Computed values

crystal & symmetry & case & functional & computed band gap [eV] & measured \\
\hline
orthorhombic AuHS & Aem2 & - & HSE06+D3 & 3.02 & - \\
tetragonal SnIn & I41/amd & (1 1 0) facet, slab thickness = 8.6 Å & HSE06 & 0.00 & bulk SnIn (phase not stated): band gap = 0 eV (a metal, no gap) \\
orthorhombic Zn6CaSr5 & Cmmm & (1 0 0) facet, slab thickness = 8.0 Å & r2SCAN+SOC & 0.00 & - \\
LaIrGe & P213 & (001) surface, 6.5 Å film & vdW-DF2 & 0.00 & bulk LaIrGe (tI12 (LaPtSi), I41md): band gap = 0 eV (a metal, no gap) \\
LiIO3 & P63 & (10-10) surface, 4.7 Å film & HSE06@PBE & 5.89 & bulk LiIO3 (P63): band gap = 4.37 eV (298 K) \\
Hf5In3 & - & (110) film, about 11 Å thick ({100} on the underlying cubic axes), with Ga for the outermost In & WC & 0.00 & - \\
monoclinic LiH4PCO3 & P21/c & - & rVV10 & 5.42 & - \\
MgCdZn2Te4 & Cm & - & evGW0@PBEsol & 1.81 & - \\
LiYS2 & I41/amd & - & HSE06 & 2.94 & - \\
Zn3S2Te & Imm2 & (010) surface, 11.9 Å film & PBEsol & 1.33 & - \\
monoclinic GaCd2CuS4 & Cm & (0 1 0) facet, slab thickness = 3.9 Å & r2SCAN & 1.83 & - \\
orthorhombic Ca2BN2F & Pnma & (0 0 1) facet, slab thickness = 9.9 Å & r2SCAN+D4 & 2.97 & - \\